Calculated properties

C12Hf6KO6RbTi9 in #149
functional: DFT-PBEsol
compression modulus: 162 GPa